According to DFT-r2SCAN, ZrSnTe4 (Cmc21) (element: Sn) has a maximum isomer shift difference Δδ between ¹¹⁹Sn sites of 0.00 mm/s and a ¹¹⁹Sn QS of 1.64 mm/s.